First-principles data

| Crystal | Space group | System | Method | Remark | Result |
|---|---|---|---|---|---|
| TiNbMo4 | Cmmm | - | r2SCAN+SOC | doubtful: it includes the strain energy of another functional's geometry | E_form -0.15 eV per atom |
| ordered Hg₀.₂₅Zn₀.₇₅Se₀.₇₅Te₀.₂₅ | P3m1 | neutral tellurium vacancy (V_Te), 32-atom cell | HSE06 hybrid DFT | - | calculated maximum gap around the Fermi energy 0.658 eV; calculated E_LUMO − E_HOMO 0.658 eV |
| LaNiO3 | R-3c | (11-20) surface, 10.8 Å film | r2SCAN meta-GGA | - | vacuum work function 5.50 eV |
| Ti3Ta2NbRu6 | I4mm | neutral Ru vacancy (site 1 of 3), 24-atom cell | r2SCAN meta-GGA | - | average outward movement of the atoms coordinating the defect site -0.069 Å; maximum host-atom displacement 0.084 Å |
| SrHN | Pnma | (110) surface, 10.4 Å film | HSEsol | doubtful: it includes the strain energy of another functional's geometry | specific surface energy 0.55 J/m2 |
| ordered Cs₀.₆Li₀.₄Br | Cm | selenium incorporated on the bromine sublattice (Se_Br) (3-fold site), 1 in 15 | r2SCAN+D4 | - | net spin magnetization integrated over the cell 1 μ_B; maximum spin magnetic moment on a single atom 0.560 μ_B |
| Zr₃TiVGe₃ | P3̄1m | - | MS-PBEl | - | DOS within ~0.4 eV of EF 0.547 states/eV per atom |
| Zr6V5BiC2 | R3m | middle pair | r2SCAN+rVV10+SOC | doubtful: it includes the strain energy of another functional's geometry | energy change ΔE on forming the pair from isolated defects 0.114 eV |
| TiTe | Pnma | (010) surface, 11.0 Å film | HISS+SOC | doubtful: it includes the strain energy of another functional's geometry | specific surface energy 0.80 J/m2 |
| Nb₂IrCo₃ | P6₃/mmc | - | DFT (PBEsol) | - | frequency of the lowest Γ-point optical mode (negative values denote imaginary frequencies) 39.69 cm⁻¹ |
| Hf2SSe3 | P2/m | P substituting for S, 1 in 4 | PET-OMat-S+D3(BJ) (machine-learned potential) | - | energy of substitution 2.38 eV |
| Fe4Co5Al3 | Imm2 | - | DFT-LDA | - | magnetic moment 1.14 μ_B/atom |